DFT results

SnSiO4 [I-4], +1.5% biaxial strain in the (001) plane / DD-r2SCANH / theoretical minimum direct band gap 7.992 eV
MgHgTe2 [P-4m2], on the lattice of CdHgTe2 / SOGGA11-X / theoretical minimum direct band gap 2.977 eV
Ag2ZnGeSe4 [I-42m] / DFT-r2SCAN / theoretical minimum direct band gap 0.220 eV
GaAsS4 [I-4] / DD-RSH-CAM / theoretical minimum direct band gap 3.850 eV
Li5InO4 [P2/m] / DFT (LDA) / theoretical minimum direct band gap 3.503 eV
CdSnSeTe [R3m] / DFT-PBEsol / theoretical minimum direct band gap 0.785 eV
HgMg$_{3}$STe$_{3}$ [P3m1] / DFT (LDA) / theoretical minimum direct band gap 0.781 eV
LiAg4H5 [I4/m], on the lattice of LiAg4F5 / DFT-HSE06 (remark: doubtful: this method may have relaxed the cell to another structure than the given one) / theoretical minimum direct band gap 1.791 eV
ilmenite-type ZnSiO3 [R-3] / DFT-HSE06 / theoretical minimum direct band gap 6.153 eV
Cd2GeSe4 [I-42m] / r2SCAN+D3(BJ)-ATM / theoretical minimum direct band gap 1.896 eV
CsCl$_{2}$ [C2/m] / evGW0@r2SCAN / theoretical minimum direct band gap 5.262 eV
Cd3MgSe4 [R3m] / HSE12s / theoretical minimum direct band gap 1.905 eV